{"compound": "dissociation step *HCOOH → *HCO + *OH on the (100) facet of Ir", "method": "harmonic transition-state theory on r²SCAN+rVV10//rev-vdW-DF2", "remark": "the same calculation in rev-vdW-DF2 missed its lab check on barriers", "log10 of the forward rate constant in s⁻¹ (200 °C)": 9.9, "log10 of the forward rate constant in s⁻¹ (300 °C)": 10.2, "log10 of the forward rate constant in s⁻¹ (400 °C)": 10.4, "log10 of the backward rate constant in s⁻¹ (300 °C, per site at unit coverages)": 3.1, "log10 of the reaction probability per collision from the gas (300 °C)": 0.0}